a (110)-oriented Hf5In3 surface (space group #123) (10.9 Å thick film) was studied in BLYP (remark: doubtful: it includes the strain energy of another functional's geometry), where its γ_surf equals 1.12 J m⁻². Within HISS, a (110)-oriented AlAuS2 surface (space group #13) (15.7 Å thick film) is found to have an ionisation energy of 7.11 eV.